{"compound": "amorphous InGaZnO4 with a low mass density of 5.24 g cm⁻³", "system": "H atom (neighbours Zn at 1.71 Å (which has 3 O), Zn at 1.73 Å (4 O); nearest O at 2.89 and 2.97 Å) at an O vacancy holding one H (charge 0; as H on metal; the missing O was bonded to 2 In and 2 Zn; nearest metals Zn at 1.8 Å, Zn at 2.0 Å, Ga at 3.3 Å, In at 3.3 Å and In at 3.4 Å)", "method": "HSE06 on r2SCAN geometries", "remark": "a learned potential made the glass; it may ionize in a larger cell; this form is never the stable one in HSE06", "s-orbital spin population in the atom's PAW sphere [electrons]": 0.003}
{"compound": "β-Ga2O3", "space_group": "C2/m, no. 12", "system": "defect pair of gallium-site beryllium and an oxygen vacancy, with the Ga site 6-coordinated by O (⟨d⟩ = 2.00 Å) and the O site 3-coordinated by Ga (⟨d⟩ = 1.87 Å), net spin moment 1 μ_B at q = 0, 0 μ_B at q = -1, q = 0 metastable", "method": "HISS", "remark": "one charge is never the lowest (negative U)", "mass-weighted atomic displacement between the relaxed 0 and -1 charge states [amu^½ Å]": 3.32, "peak atomic displacement for the 0/-1 charge-state pair [Å]": 0.25}
{"compound": "wurtzite AlN", "space_group": "P63mc, no. 186", "system": "defect pair of aluminum-site zirconium and the nitrogen self-interstitial, charge -1, spin 1/2, about C1 symmetry, nucleus: Zr with 5 N at 2.04 to 2.13 Å, part of the defect, 2.04 Å from the atom with the most spin", "method": "r2SCAN on HSE06 geometries", "remark": "this charge is never the stable one; the isotropic part lacks core polarization; in a test radical the isotropic part was over 25% off the all-electron value", "anisotropic component (A∥ − A_iso)/2 of the ⁹¹Zr hyperfine tensor [MHz]": 1.34}
{"compound": "zinc blende GaAs", "space_group": "F-43m, no. 216", "system": "platinum interstitial defect", "method": "DD-RSH-CAM", "remark": "a lower state may be missing; unreliable, as a larger cell changes the relaxation energy greatly; this method missed its lab check on levels", "structural relaxation energy after a defect of charge +1 captures an electron [eV]": 0.17}
{"compound": "clean GaN(10-10)", "system": "band of the Hf-N stretch of N bonded to two C and Hf (mixed with the rock of CH3 bonded to N; one mode per cell) at the reacting site after the step Hf(NMe2)4 → Hf(NMe2)3* + NMe2*, in-plane cell area of 1.0 nm²", "method": "r2SCAN+rVV10", "remark": "not checked against measurements; the product may have lower forms", "per-cell infrared absorption intensity for light polarized normal to the surface [km/mol]": 19}
{"compound": "In-Ga-Zn oxide (amorphous, 1:1:2 metal atomic ratio)", "system": "O atom (of a hydroxyl; neighbours Zn at 2.08 Å (which has 4 O), Zn at 2.11 Å (4 O), In at 2.13 Å (5 O); H at 0.988 Å; 0.99 Å from the defect) at interstitial H (charge +1; as a hydroxyl; nearest metals Zn at 2.4 Å, Zn at 2.6 Å, Ga at 2.6 Å, In at 2.8 Å and Ga at 2.8 Å)", "method": "LAK on r2SCAN geometries", "remark": "such values missed their lab check; a learned potential made the glass", "C_Q (e²qQ/h) of ¹⁷O [MHz]": -5.03, "asymmetry parameter of the nuclear quadrupole interaction": 0.18}
{"compound": "tetragonal SiO2", "space_group": "P41212, no. 92", "system": "α-cristobalite structure, tension along [001] under uniaxial stress", "method": "r²SCAN", "remark": "past the first instability in r2SCAN", "lateral strain ε_lat normal to the plane containing the load axis and [100] at 30% longitudinal tensile strain [%]": -2.8, "lateral strain ε_lat normal to the plane containing the load axis and [100] at 32.5% longitudinal tensile strain [%]": -3.5, "lateral strain ε_lat normal to the plane containing the load axis and [100] at 35% longitudinal tensile strain [%]": -4.1, "lateral strain ε_lat normal to the plane containing the load axis and [100] at 37.5% longitudinal tensile strain [%]": -4.7, "lateral strain ε_lat normal to the plane containing the load axis and [100] at 40% longitudinal tensile strain [%]": -5.2, "lateral strain ε_lat normal to the plane containing the load axis and [100] at 42.5% longitudinal tensile strain [%]": -5.7}
{"compound": "In-Ga-Zn oxide (amorphous, 4:1:1 metal atomic ratio)", "system": "O atom (bonded to 1 In, 1 Ga and 1 Zn; 3.66 Å from the defect) at interstitial H (charge -1; as a hydroxyl; nearest metals In at 2.6 Å, In at 2.7 Å, In at 2.8 Å, Zn at 3.2 Å and In at 3.2 Å)", "method": "LAK on r2SCAN geometries", "remark": "such values missed their lab check; a learned potential made the glass; it may ionize in a larger cell; metals trap two of the electrons, and in HSE06 such forms are almost never as stable as charge +1", "C_Q (e²qQ/h) of ¹⁷O [MHz]": 5.24}